First-principles data

[r²SCAN+rVV10] Ta2Se [P4/nmm, tetragonal]: elastic constant (C11) = 247 GPa, elastic constant (C12) = 132 GPa, elastic constant (C13) = 33.5 GPa, elastic constant (C33) = 75.7 GPa, elastic constant (C44) = 27.1 GPa, elastic constant (C66) = 103 GPa
[r²SCAN] Ca2Ga2SiO6(OH)2 [I-42m, tetragonal]: elastic constant (C11) = 152 GPa, elastic constant (C12) = 63.3 GPa, elastic constant (C13) = 71.2 GPa, elastic constant (C33) = 146 GPa, elastic constant (C44) = 48.0 GPa, elastic constant (C66) = 41.7 GPa
[r²SCAN] BaSr3Ag2 [C2/m, monoclinic]: elastic constant (C11) = 27.1 GPa, elastic constant (C12) = 12.9 GPa, elastic constant (C13) = 8.7 GPa, elastic constant (C22) = 31.2 GPa, elastic constant (C23) = 13.8 GPa, elastic constant (C33) = 28.4 GPa
[r²SCAN] FeNi3 [I4/mmm, tetragonal]: elastic constant (C11) = 286 GPa, elastic constant (C12) = 173 GPa, elastic constant (C13) = 168 GPa, elastic constant (C33) = 298 GPa, elastic constant (C44) = 127 GPa, elastic constant (C66) = 144 GPa
[r²SCAN] Mg2SiO4 [I-42d, tetragonal]: elastic constant (C11) = 122 GPa, elastic constant (C12) = 82.7 GPa, elastic constant (C13) = 24.3 GPa, elastic constant (C33) = 73.4 GPa, elastic constant (C44) = 60.8 GPa, elastic constant (C66) = 37.9 GPa
[r²SCAN] Cu2AlBS4 [I-4, tetragonal]: elastic constant (C16) = 0.5 GPa
[r²SCAN+rVV10] antiperovskite Ba3SnO [Pm-3m, cubic]: elastic constant (C11) = 80.4 GPa, elastic constant (C12) = 23.6 GPa, elastic constant (C44) = 29.6 GPa
[r²SCAN] Cr3CoP4 [Pm, monoclinic]: elastic constant (C46) = -9.0 GPa
[r²SCAN] RhRuTe4 [P2_1/c, monoclinic]: elastic constant (C44) = 56.7 GPa, elastic constant (C55) = 58.9 GPa, elastic constant (C66) = 57.5 GPa, elastic constant (C15) = -1.8 GPa, elastic constant (C25) = -1.7 GPa, elastic constant (C35) = 1.6 GPa
[r²SCAN] Ta4GeP [P4/mcc, tetragonal]: elastic constant (C11) = 376 GPa, elastic constant (C12) = 165 GPa, elastic constant (C13) = 159 GPa, elastic constant (C33) = 317 GPa, elastic constant (C44) = 102 GPa, elastic constant (C66) = 123 GPa
[r²SCAN] Zr3Mn8Al [Cm, monoclinic]: elastic constant (C44) = 58.9 GPa, elastic constant (C55) = 56.9 GPa, elastic constant (C66) = 60.7 GPa, elastic constant (C15) = 5.5 GPa, elastic constant (C25) = -8.9 GPa, elastic constant (C35) = 8.0 GPa
[r²SCAN+rVV10] La8GeBi3Te4 [R-3m]: elastic constant (C11) = 97.8 GPa, elastic constant (C12) = 30.1 GPa, elastic constant (C13) = 43.9 GPa, elastic constant (C33) = 79.8 GPa, elastic constant (C44) = 48.0 GPa, elastic constant (C14) = -20.8 GPa
[r²SCAN] K2HgCl4·H2O [Pbam]: elastic constant (C11) = 29.1 GPa, elastic constant (C12) = 11.8 GPa, elastic constant (C13) = 12.2 GPa, elastic constant (C22) = 35.8 GPa, elastic constant (C23) = 14.1 GPa, elastic constant (C33) = 24.7 GPa
[r²SCAN] HfZrPdCu [Amm2, orthorhombic]: elastic constant (C44) = -1.1 GPa, elastic constant (C55) = 75.7 GPa, elastic constant (C66) = 73.1 GPa
[r²SCAN] ZrPd3Au2 [Cmmm, orthorhombic]: elastic constant (C11) = 229 GPa, elastic constant (C12) = 136 GPa, elastic constant (C13) = 145 GPa, elastic constant (C22) = 232 GPa, elastic constant (C23) = 137 GPa, elastic constant (C33) = 236 GPa
[r²SCAN] NiAuSb4 [P2_1/c, monoclinic]: elastic constant (C46) = 0.9 GPa
[r²SCAN] Y3Pt4 [R-3, rhombohedral]: elastic constant (C11) = 156 GPa, elastic constant (C12) = 102 GPa, elastic constant (C13) = 97.3 GPa, elastic constant (C33) = 200 GPa, elastic constant (C44) = 35.7 GPa, elastic constant (C14) = 1.3 GPa
[r²SCAN] KAg(NO3)2 [P2_1/c, monoclinic]: elastic constant (C44) = 10.8 GPa, elastic constant (C55) = 10.1 GPa, elastic constant (C66) = 13.5 GPa, elastic constant (C15) = 5.9 GPa, elastic constant (C25) = 3.9 GPa, elastic constant (C35) = 4.4 GPa
[r²SCAN] Fe2NbSi [Fm-3m, cubic]: elastic constant (C11) = 325 GPa, elastic constant (C12) = 133 GPa, elastic constant (C44) = 112 GPa
[r²SCAN] Hf4GeAs3 [P-3m1]: elastic constant (C11) = 202 GPa, elastic constant (C12) = 79.0 GPa, elastic constant (C13) = 101 GPa, elastic constant (C33) = 226 GPa, elastic constant (C44) = 120 GPa, elastic constant (C14) = 1.8 GPa
[r²SCAN+rVV10] C6H6N4S2 [P2_1/c, monoclinic]: elastic constant (C46) = 1.9 GPa
[r²SCAN] LuMg2 Laves phase: elastic constant (C11) = 89.8 GPa, elastic constant (C12) = 29.6 GPa, elastic constant (C13) = 23.3 GPa, elastic constant (C33) = 95.8 GPa, elastic constant (C44) = 26.4 GPa
[r²SCAN] BaPd2In5 [Immm, orthorhombic]: elastic constant (C11) = 97.0 GPa, elastic constant (C12) = 48.0 GPa, elastic constant (C13) = 29.7 GPa, elastic constant (C22) = 114 GPa, elastic constant (C23) = 50.8 GPa, elastic constant (C33) = 93.2 GPa
[r²SCAN] Y4Co3Ge8 [Pmm2, orthorhombic]: elastic constant (C44) = 49.5 GPa, elastic constant (C55) = 57.6 GPa, elastic constant (C66) = 45.6 GPa